crystal & symmetry & theory & bulk modulus B_0 [GPa] \\
\hline
Fe2Cs3Cl9 & #164 & r2SCAN+U+rVV10 & 21 \\